Calculations on the aqueous-phase conversion of [WO₂(C₆H₆O₇)(OH)]⁻ to [WO₂(C₆H₅O₇)(OH)]²⁻ with release of H⁺ (ligand, in any protonation state: citrate) with PBE0-D3(BJ)/SMD//B3LYP-D4 with 12 explicit outer waters (remark: the same calculation in ωB97M-V/SMD missed its lab check; the method's mean absolute error on like measurements is 2.2 log units) yield a dissociation constant (pKa, 25 °C) of 3.3. Calculations on the reaction cyclo[C(CH2)CHCHCHCH]* + O* → cyclo[C(CH)CHCHCHCH]* + OH* on Ir(211) with optB88-vdW//rev-vdW-DF2 (remark: not checked against measurements) yield a reaction energy for separately adsorbed reactants and products of 0.49 eV. Calculations on the Ga-As pair (Ga_Si–As_Si) in alpha-quartz silicon(IV) oxide (charge 0, atom: Ga with 4 O at 1.79 to 1.89 Å, part of the defect) with r2SCAN ΔSCF (remark: such values missed their lab check, which had only other elements) yield a Ga 2p core-level binding energy shift relative to substitutional Ga on the Si site in charge state -1 of 1.28 eV, an initial-state contribution to the Ga 2p core-level shift relative to substitutional Ga on the Si site in charge state -1 of 1.34 eV and a Ga 2p XPS shift due to final-state effects (referenced to gallium substituting for silicon in the -1 charge state) of -0.06 eV. With r2SCAN with spin–orbit coupling + a Boltzmann size-effect model, we obtain for tetragonal indium metal (In) [I4/mmm, tetragonal] (orientation-averaged, single crystal, diffuse surface scattering (p = 0)) a resistivity at 295 K for a film thickness of 5 nm of 17.8 μΩ·cm, a resistivity at 295 K for a film thickness of 10 nm of 14.1 μΩ·cm, a resistivity at 295 K for a film thickness of 20 nm of 12.2 μΩ·cm and a resistivity at 295 K for a film thickness of 50 nm of 11.1 μΩ·cm. With ωB97M-V//ωB97X-D3(BJ), we obtain for the reaction Ru(PF₃)₄(g) + e⁻ → Ru(PF₃)₃(g) + PF₃⁻(g) (remark: not checked against measurements; a ground state's spin is unsure) a thermochemical reaction threshold ΔE(0 K) of 2.16 eV. Calculations on the reaction 1/5 Mo3Si(s) + MoBr4(g) → 8/5 MoBr2(s) + 1/5 SiBr4(g) with optB88-vdW//rev-vdW-DF2 (remark: this method missed its lab check, putting depositions too far uphill) yield a ΔE_elec of reaction of -2.36 eV, a Gibbs reaction energy at 200 °C, all gases at 1 bar each of -1.35 eV, a Gibbs reaction energy at 300 °C, all gases at 1 bar each of -1.16 eV and a Gibbs reaction energy at 400 °C, all gases at 1 bar each of -0.96 eV. Calculations on a W interstitial defect (Wᵢ) in 1T-hafnium(IV) sulfide [P3̄m1, trigonal] with DD-RSH-CAM (remark: this charge state isn't settled) yield a W–S nearest-neighbour bond length for charge +4 of 2.44 Å, a W–S nearest-neighbour bond length for charge +3 of 2.48 Å, a W–S nearest-neighbour bond length for charge +2 of 2.49 Å, a W–S nearest-neighbour bond length for charge +1 of 2.49 Å and a W–S nearest-neighbour bond length for charge 0 of 2.49 Å. With transition-state theory on optB88-vdW//r2SCAN+rVV10, we obtain for the reaction [C2H3O2]* + Mo(NtBu)2(NMe2)2 → NMe2* + [C2H3O2]Mo(NtBu)2(NMe2)* (Mo(NtBu)2(NMe2)2 = bis(tert-butylimido)bis(dimethylamido)molybdenum) at a full inhibitor layer of acetic acid (bound by AcOH → C2H3O2* + ½ H2; 5.6 per nm²) on pristine TiN(100) (supercell area 1.78 nm², p_gas = 10 Pa) (remark: not checked against measurements; from a constrained structure, not a true saddle; its electronic state is in doubt; with estimated vibrations) an activation energy of the reaction from the adsorbed state, from the local Arrhenius slope at 250 °C of 3.91 eV and a log10 of the rate constant from the adsorbed state in s⁻¹ at 250 °C of -29.1. Calculations on the aqueous oxidation of the Si-Si bond of Si(OSiH3)(SiH3)2-SiH3 (a cluster model of silicon under its native oxide) by HO2⁻ (3 additional explicit water molecules, 1 M etchant, stepwise oxidation) with ωB97M-V/SMD//B3LYP-D4 (remark: this method missed its lab check) yield an electronic complexation energy (reactant complex minus separated reactants) of -27.5 kJ/mol, an electronic energy ΔE of the first TS (formation of the silicon-oxygen bond) with the isolated reactants as zero of -40.7 kJ/mol, an electronic energy of the first intermediate relative to the separated reactants (with the bond whole) of -54.7 kJ/mol, an electronic energy of the second transition state relative to the separated reactants (Si-O forms and Si-O breaks) of -45.1 kJ/mol, an E_elec rel. to isolated reactants (2nd intermediate, adduct) of -70.4 kJ/mol and an electronic energy of the third transition state relative to the separated reactants (Si-O forms, Si-Si breaks and O-O breaks) of -49.1 kJ/mol. With one-shot HSE06 on r2SCAN+rVV10 orbitals and geometries, we obtain for an isolated slab with 6 metal-atom layers built from bulk antipolar Pbca HfO₂ in the (100) orientation (indices w.r.t. 10.0×5.2×5.0 Å cell, O swapped for 2 Cl on both sides, 1× per side per 26 Å²) (remark: not checked against measurements) a specific surface energy (mean of both faces, relative to the crystal and free HCl and H2O at 0 K) of 1.18 J m⁻², a relative energy ΔE with the bulk m-phase (P21/c) and isolated HCl and H₂O at 0 K as reference states of 380.9 meV per cation, a ΔE_bulk of the parent phase relative to the m-phase (P21/c) of 56.9 meV per cation, a ΔE per O → 2 Cl exchange vs. the bare slab (HCl in, H₂O out, negative if favorable) of -1.269 eV and an ionisation potential shift relative to the clean slab (measured from the bulk valence band maximum, averaged over the two faces) of 1.06 eV. Calculations on K on W's site in 2H-WSe2 [P63/mmc] (with the pure elements as reservoirs) with DFT-HSE06 (remark: not converged with the cell's size; a hybrid suits this metal reservoir poorly; not checked against measurements) yield a ΔEf(q = 0) with the Fermi energy at the VBM of 6.20 eV. Calculations on the reaction SiH2* → Si* + H2(g) (elimination from an adsorbed fragment; the group's H leaves with one of its own H atoms) bridging the two atoms of one dimer (Si and Si) on Si(001)-(2×1) with all other surface sites capped by H (2.36 nm² surface cell) with transition-state theory on HSE06-D3(BJ)//r2SCAN+rVV10 with a CCSD(T) cluster correction (remark: not checked against measurements; a higher saddle may lie on the way) yield a log10 of the rate coefficient for crossing the barrier, in s⁻¹, at 400 °C of -0.8, a log10 of the rate coefficient for crossing the barrier, in s⁻¹, at 600 °C of 2.6, a log10 of the rate coefficient for crossing the barrier, in s⁻¹, at 800 °C of 4.8 and a log10 of the rate coefficient for crossing the barrier, in s⁻¹, at 1000 °C of 6.3. With CCSD(T)//ωB97X-D3(BJ), we obtain for the gas-phase dissociation SnMeI → SnI + CH3 (remark: not checked against measurements) a ΔE_diss(0 K) of 2.29 eV. With ωB97M-V//ωB97X-D3(BJ), we obtain for gaseous ScMe3 (name: trimethylscandium) a Sc(3d) character of the attached electron's orbital at the anion's equilibrium geometry of 35 %, a Sc(4s) character of the attached electron's orbital at the anion's equilibrium geometry of 32 %, an excess-electron MO fraction outside the free atoms' occupied AO shells (optimized anion) of 27 % and an rms radius of the added electron's orbital at the anion equilibrium geometry of 2.5 Å. With B3LYP-D4/C-PCM with no outer waters, we obtain for aqueous [TiO(C2H5NO2)(H2O)4]²⁺ (distorted octahedral, singlet, ligand bound by 1 carboxyl O, protonated at amine N; ligand, in any protonation state: glycinate) a highest harmonic frequency of 3841 cm^-1. With scalar-relativistic Hartree-Fock, we obtain for an isolated neutral C–F atom pair (classical trajectories on the repulsive branch of the lowest potential curve found, at the stated c.m. energy) (remark: not checked against measurements) a σMT(E = 100 eV) of 1.18 Å², a σMT(E = 300 eV) of 0.663 Å², a σMT(E = 1000 eV) of 0.258 Å² and a σMT(E = 3000 eV) of 0.0853 Å². With DFT-HSE06, we obtain for hexagonal Lu₅Ge₃ [P6₃/mcm, hexagonal] (r2SCAN-relaxed structure) a product of bulk resistivity and electron mean free path for current along a, with constant mean free path of 43.7 ×10⁻¹⁶ Ω m², a ρ₀λ product along c (constant mean free path approximation) of 29.8 ×10⁻¹⁶ Ω m² and a ρλ product (constant mean free path, from the direction-averaged conductivity) of 37.8 ×10⁻¹⁶ Ω m². Calculations on the 8-formula-unit BaTiO₃ perovskite supercell with 6 Sn substituted for Ti (single quasirandom configuration, fully relaxed at zero pressure) with HSE06 on r2SCAN+rVV10 geometries (remark: not checked against measurements) yield a total energy relative to the perovskite end members (0.25 BaTiO₃ + 0.75 BaSnO₃) of -0.5 meV per formula unit. Calculations on a Ga atom (bonded to 4 O; 3.63 Å from the defect) at interstitial H (charge -1; as H on metal; nearest metals Zn at 1.6 Å, Zn at 1.9 Å, Zn at 2.8 Å, Zn at 3.0 Å and In at 3.1 Å) in a-In–Ga–Zn–O with cation ratio In:Ga:Zn = 2:1:3 with LAK on r2SCAN geometries (remark: such values missed their lab check; a learned potential made the glass; the structure isn't a minimum in HSE06; usually not the lowest form at this charge) yield a ⁷¹Ga quadrupolar coupling constant C_Q of 16.1 MHz. With LAK on r2SCAN geometries, we obtain for a Zn atom (neighbours O at 1.89, 1.96, 2.06 and 2.15 Å; nearest metal Zn at 2.69 Å; 4.09 Å from the defect) at interstitial H (charge 0; as H on metal; nearest metals Zn at 1.6 Å, Zn at 1.7 Å, Zn at 2.6 Å, Zn at 2.7 Å and Ga at 3.3 Å) in gallium zinc oxide (amorphous, 1 Ga per 5 Zn) (remark: a learned potential made the glass; the structure isn't a minimum in HSE06; the isotropic part lacks core polarization; this form is never the stable one in HSE06) an isotropic value of the ⁶⁷Zn hyperfine A tensor of -10.8 MHz, a ⁶⁷Zn HFC tensor principal value of least magnitude of -8.3 MHz, a ⁶⁷Zn hyperfine principal value (intermediate in magnitude) of -9.4 MHz and a ⁶⁷Zn HFC tensor principal value of greatest magnitude of -14.6 MHz. Calculations on Ce:Hf₀.₅Zr₀.₅O₂ in the non-polar Pbcn phase, 6.25% Ce on cation sites (Hf₁₅Zr₁₅Ce₂O₆₄ SQS supercell, one configuration, matched to the polar phase's (001) plane at -1% biaxial strain, own lowest-energy orientation) with DFT-PBEsol (remark: not checked against measurements) yield a relative energy with respect to the ferroelectric Pca2_1 film of 75.9 meV per formula unit. Calculations on Si on Ru's site in hcp Ru [P63/mmc] with DFT-PBEsol (remark: this method missed its lab check) yield a formation energy relative to the unstrained crystal at -1.5% hydrostatic volume strain of -31 meV, a formation energy relative to the unstrained crystal at +1.5% hydrostatic volume strain of 25 meV, a formation energy relative to the unstrained crystal at -2% biaxial strain in the (001) plane of -124 meV, a formation energy relative to the unstrained crystal at +2% biaxial strain in the (001) plane of 51 meV, a strain-induced shift in formation energy, uniaxial stress along [100], ε = -1% of -22 meV and a strain-induced shift in formation energy, uniaxial stress along [100], ε = +1% of 12 meV. With RPBE//rev-vdW-DF2, we obtain for scission of surface-bound CHCCHCHC into surface-bound CCHCHC and CH on Co(0001) (remark: not checked against measurements) a reaction energy for separately adsorbed reactants and products of 0.63 eV. With B3LYP-D4/C-PCM, we obtain for the oxidation of the Ge–Si bond in the SiGe cluster model Ge(SiH₃)₂(OH)-SiH₃ by HO₂⁻ in water (3 additional explicit water molecules, 1 M etchant, stepwise oxidation) (remark: this method missed its lab check; ωB97M-V's barriers for Ge and SiGe are far above those from measured etch rates) a G(top) − G(bottom) at 25 °C for the two points that set the ωB97M-V barrier of 28.2 kJ/mol. With DFT (LDA), we obtain for monoclinic (P21/c) Hf0.5Zr0.5O2 with Ti on 6.25% of the cation sites (clamped to the polar phase's (001) plane at +3% biaxial strain, in its own lowest orientation, one quasi-random Hf15Zr15Ti2O64 cell) (remark: not checked against measurements) a relative energy with respect to the ferroelectric Pca2_1 film of -110.1 meV per formula unit. Calculations on HCl-mediated Ge–O bond scission in the GeO₂ model cluster GeCl₂(OH)-OGeH₃ in water (1 M pre-complexed etchant, +3 explicit H2O, associative route) with ωB97M-V/SMD//B3LYP-D4 (remark: this method missed its lab check) yield a ΔEel(separated reactants → product complex) of -22.2 kJ/mol. Calculations on the reaction HfCl4 → HfCl3* + Cl* (dissociative adsorption) on Pt(111) surface, no adsorbates or surface termination groups (1.07 nm² surface cell) with RPBE//r2SCAN+rVV10 (remark: not checked against measurements; its electronic state is in doubt) yield an adsorption energy prior to reaction, negative for binding of 0.10 eV and a reaction energy relative to the separated reactants of 0.31 eV. Calculations on one Ar atom in TiO₂ with an amorphous structure (at one supercell's bottleneck, ringed by 5 Ti and 5 O atoms and centred 1.62 Å from the nearest atom of the empty host, with a closest Ar–O contact of 2.44 Å) with transition-state theory on r2SCAN+rVV10 (remark: not checked against measurements; a learned potential made the glass; bonds of the glass change; uncertain by an order of magnitude or more; a real film may be far more permeable) yield a decimal logarithm of the permeability P (mol m⁻¹ s⁻¹ Pa⁻¹) of that simulation cell in the dilute-gas limit at 25 °C of -76.0, a decimal logarithm of the permeability P (mol m⁻¹ s⁻¹ Pa⁻¹) of that simulation cell in the dilute-gas limit at 200 °C of -53.3 and a decimal logarithm of the permeability P (mol m⁻¹ s⁻¹ Pa⁻¹) of that simulation cell in the dilute-gas limit at 400 °C of -41.7. Calculations on a free-standing (110) film of 12 cation layers cut from tetragonal (P42/nmc) Hf0.5Zr0.5O2 (indexed on a 3.6 × 3.6 × 5.2 Å cell, Hf and Zr in alternate planes, bare) with PBEsol on r2SCAN+rVV10 geometries (remark: not checked against measurements; it may have no barrier to the lower form; only metastable) yield a specific surface energy (mean of both faces) of 1.65 J m⁻², an E − E(bulk monoclinic P21/c) of 331.0 meV per cation and an absolute electrostatic potential energy difference between the vacuum regions on either side of the slab of 0.18 eV. With LAK on r2SCAN geometries, we obtain for an O atom (bonded to 3 In and 1 Zn at 1.98 to 2.27 Å) in a-In–Ga–Zn–O with cation ratio In:Ga:Zn = 5:1:6 (sample 1, generated by quenching, no defect introduced) (remark: such values missed their lab check; a learned potential made the glass) a ¹⁷O quadrupole coupling constant (C_Q) of 2.72 MHz. Calculations on wurtzite AlN with In on 12.5% of the cation sites and Y on 12.5% of the cation sites (stress-free, one quasi-random Al36In6Y6N48 cell) with r2SCAN+rVV10 yield a ρ of 4.230 g/cm³, an effective polar phonon frequency perpendicular to the c axis of 587 cm^-1 and an effective frequency of polar phonons polarised along c of 515 cm^-1. Calculations on the post-reactive complex in the gas-phase reaction of WOF₄ with HCl to give WOClF₃ and HF (S = 0) with ωB97X-D3(BJ) yield an entropy relative to the separated reactants at 298 K and 1 bar of -116.8 J/(mol K) and a Hirshfeld partial charge summed over the first reactant's atoms of -0.08 e.